Compound, Symmetry, Method, Remark, E_f [eV per atom]
tetragonal SrHg₂Si₂, I4/mmm, PBEsol+D3(BJ), doubtful: it includes the strain energy of another functional's geometry, -0.17
CdInAsTe, R3m, PET-OMat-S (machine-learned potential), -, -0.31
monoclinic CsRbLi₄I₆, C2/m, DFT-HSE06, doubtful: it includes the strain energy of another functional's geometry, -1.51
cubic Al₄SbBi₃, P4̄3m, AM05, -, 0.07